Calculated properties

We ran rev-vdW-DF2 on Mg₃TaIr₄ (No. 123) (remark: doubtful: it includes the strain energy of another functional's geometry) and found that its enthalpy of formation is -0.48 eV per atom.
When NaBO₂ (No. 15) is calculated with RPA@r2SCAN, the enthalpy of formation is -2.40 eV per atom. When NaBO2 (R-3c) is measured, the formation enthalpy is -975.7 kJ/mol (298 K).
We ran HSE06 on W₂CrMo₃ (No. 38) (remark: doubtful: the reference from which the result counts may be unsound) and found that its enthalpy of formation is 0.22 eV per atom.
When Sc₂HfN₃ (No. 139) is calculated with rVV10 (remark: doubtful: it includes the strain energy of another functional's geometry), the enthalpy of formation is -2.02 eV per atom.
When CoAsS (No. 31) is calculated with r2SCAN, the enthalpy of formation is -0.51 eV per atom.
When HfZrPd4 (F-43m) is calculated with MACE-MPA-0 (machine-learned potential), the enthalpy of formation is -0.46 eV per atom.
When YTeH (P63/mmc) is calculated with LDA, the enthalpy of formation is -1.27 eV per atom.
We ran PBEsol on TaZrN₂ (No. 26) and found that its enthalpy of formation is -1.13 eV per atom.
When ordered Ba₀.₅Ca₁.₅IrAgN (No. 69) is calculated with LAK (remark: doubtful: it includes the strain energy of another functional's geometry), the enthalpy of formation is -0.54 eV per atom.
We ran OFR2 on Ca₂IrSi (No. 38) and found that its enthalpy of formation is -0.59 eV per atom.
When ZrCu2Ga (P63/mmc) is calculated with r2SCAN, the enthalpy of formation is -0.37 eV per atom.
We ran HSE06 on YCuC₂ (No. 38) (remark: doubtful: it includes the strain energy of another functional's geometry) and found that its enthalpy of formation is -0.04 eV per atom.